Computed values

## HfZr2VSe8 in C2/m, two-dimensional (2D) nanosheet, 2-layer
PBE+D3(BJ) results
remark: doubtful
density of states within about 0.2 eV of the Fermi level: 0.418 states/eV per atom
largest spin moment on one atom: 1.213 μB

## zinc blende cadmium monosulfide, (110) slab, slab thickness = 10.3 Å
SCAN results
ionization potential: 6.23 eV
observed: CdS (phase not stated): ionisation energy 6.7 eV (single crystal, (110) face, 1x1 surface)

## Ge3Si3N8 in C2, Ga-on-Ge substitution (site 2 of 2), on 1 of 6 sublattice sites
DFT (LDA) results
substitution energy: 0.84 eV

## InGa3TeSe3 in P3m1, Br substituting for Se (site 2 of 3), 1 in 12
MACE-MPA-0+D3(BJ) (machine-learned potential) results
substitution energy: -0.26 eV

## Co4NiSi10 in R-3m, Sn-on-Si substitution (site 5 of 5), dopant: Sn, 3.33%
PW91 results
density of states within about 0.4 eV of the Fermi level: 0.268 states/eV per atom

## Mg5CdO6 in C2/m, neutral O-site vacancy (next to 2 Cd and 4 Mg), 24-site supercell, all Δμ = 0 relative to the elemental phases
MACE-MPA-0 (machine-learned potential) results
defect formation energy: 4.92 eV

## SrZn2Sb2 in P-3m1, neutral H interstitial, 30-atom cell
DFT-r2SCAN results
density of states within about 0.4 eV of the Fermi level: 0.096 states/eV per atom

## hafnium titanate (HfTiO4), film with its surfaces parallel to the (001) planes, ca. 7 Å thick, in the ordered crystal's own setting
optB86b-vdW+U results
electron affinity: 3.89 eV

## Sr2SnS4 in Ama2, neutral Sr vacancy (7-fold site), 28-atom cell, from the pure elements
DFT (LDA) results
remark: doubtful: it includes the strain energy of another functional's geometry
defect formation energy: 6.69 eV

## PtCuAl4 in Cmme, (110) surface, 6.6 Å film
DFT-PBE results
remark: doubtful: it includes the strain energy of another functional's geometry
surface energy: 1.25 J/m²

## Be4SeS3 in P-43m
DFT-r2SCAN results
static permittivity: 7.2

## NbSnPtSe4S2, two-dimensional (2D) nanosheet
DFT-PBEsol results
remark: doubtful
work function: 4.76 eV

## WMoN2 in P3m1, (11-20) surface, 4.4 Å film
PET-OMAD-S (machine-learned potential) results
surface energy: 1.63 J/m²

## TiSnS4 in P3m1, neutral O interstitial, 24-atom cell, from the pure elements
MACE-MPA-0+D3(BJ) (machine-learned potential) results
defect formation energy: -1.19 eV

## WMo4 in Fmmm
PET-OMAD-S (machine-learned potential) results
energy of formation: 0.00 eV per atom

## SnSiGe4C6 in Cm
DFT-r2SCAN results
density: 5.714 g/cm³
mean distance to the nearest neighbour: 1.956 Å
lattice constant a: 16.99 Å
lattice constant b: 3.264 Å
lattice constant c: 5.662 Å
β of the conventional cell: 109.4 °